Calculated properties

crystal	symmetry	system	functional	remark	result
Ta₂VTiSi₄	Pmm2	-	LDA	-	DOS within ~0.2 eV of E_F 0.462 states/eV per atom
Hf₂ZrSe₆	P3̄m1	-	PBE	doubtful: it includes the strain energy of another functional's geometry	formation energy from the elements -1.33 eV atom⁻¹
Cu₂FeSiTe₄	Fmm2	-	SevenNet-0 (machine-learned potential)	-	formation energy from the elements -0.06 eV atom⁻¹
Hf₂Nb₂CrN₅	I4/mmm	biaxially strained by -1.2% in the (001) plane	PBEsol	-	net magnetic moment μ 0.23 μB/atom
IrAgCu₂	Pmm2	-	PET-OMat-S (machine-learned potential)	-	formation energy from the elements 0.24 eV atom⁻¹
VSn₃S₈	-	nanosheet, biaxial strain ε_∥ = +0.75%	PBEsol	doubtful: the cells may be in different spin or electronic states, so their differences needn't come from the stated change	DOS within ~0.2 eV of E_F 0.324 states/eV per atom; near-E_F spin polarization 92.36 %; maximum site-projected spin moment 0.781 μB; E_strained − E_unstrained -5.074 meV atom⁻¹
In2Ga3As2Sb3	Cm	-	PBEsol	-	average volume per atom 28.3 Å³ per atom
LaRu₂As₂	I4/mmm	-	PBEsol	-	DOS within ~0.2 eV of E_F 0.536 states/eV per atom
Al₂InGaO₆	P3̄m1	biaxially strained by +1.6% in the (0001) plane	HSE06@PBE	-	computed direct band gap 4.001 eV
Ca₄SbAs	I4mm	-	PBEsol	-	average volume per atom 28.6 Å³ per atom
Co₂PtSi₆	P3̄m1	-	r2SCAN	-	formation energy from the elements -0.42 eV atom⁻¹
ZnSiN₂	P3m1	-	PBE	without LO-TO splitting	highest phonon wavenumber at q = 0 (without LO–TO splitting) 989 cm⁻¹
Sr₂TiRuO₆	I4/m	biaxially strained by +0.8% in the (001) plane	PBEsol	doubtful: the run may have ended in a false, metastable or unconverged electronic or spin state	DOS within ~0.2 eV of E_F 0.553 states/eV per atom; maximum site-projected spin moment 0.004 μB
InBPSb	R3m	under 6 GPa	PBEsol	without LO-TO splitting	highest phonon wavenumber at q = 0 (without LO–TO splitting) 722 cm⁻¹
ScSb3SeTe5	Pm	-	LDA	-	directionally averaged hole effective mass (harmonic mean) 0.110 mₑ
InGaAs2	R-3m	-	LAK	doubtful	average electron speed at the Fermi level 7.441 10⁵ m/s